Calculated properties

1. Si (silicon) (Fd-3m), (111) cleavage through a layer of substitutional Te on Si sites, Te coverage 1.95 atoms nm⁻² or 1 per 4 primitive 1×1 cells, no net cell charge, cleavage through a 2.36 Å interlayer gap, Te on the relaxed free surface after separation: r²SCAN (remark: may depend on the slab's thickness; may be a surface state) ionization energy from the highest occupied level of the Te-containing surface 5.27 eV
2. Al2O3 (R-3c), (10-10) surface, corundum-type structure, 12.4 Å slab, relaxed in the 1×1 cell, cut between atomic planes 1.15 Å apart, with O outermost on both sides: r²SCAN (remark: may depend on the slab's thickness; may be a surface state) binding energy of the highest occupied state relative to the vacuum level 7.24 eV
3. BaF2 (barium fluoride) (Fm-3m), (110) face, fluorite-type structure, 15.3 Å slab, with a stepped cut in a cell of 4.38 × 12.39 Å: r²SCAN (remark: may be a surface state) binding energy of the highest occupied state relative to the vacuum level 7.02 eV
4. NaCl (sodium chloride) (Fm-3m), (211) face, 16.0 Å thick slab, relaxed (1×1) surface cell, cleaved between planes 1.14 Å apart, both surfaces terminated by Na and Cl: r²SCAN (remark: may be a surface state) binding energy of the highest occupied state relative to the vacuum level 7.00 eV
5. ZnO (zinc oxide) (P6_3mc), (10-10) face, B4 structure, 19.6-Å-thick slab, structure optimized in the 1×1 lateral cell, atomic layers 1.87 Å apart at the cleavage plane, top and bottom each ending in Zn and O: r²SCAN (remark: may be a surface state) binding energy of the highest occupied state relative to the vacuum level 5.89 eV
6. GeTe (germanium telluride) (R3m), (11-20) face, polar rhombohedral structure, 16.8 Å slab, relaxed in the 1×1 cell, cut between atomic planes 2.09 Å apart, with Ge and Te outermost on both sides: r²SCAN (remark: may be a surface state) binding energy of the highest occupied state relative to the vacuum level 4.96 eV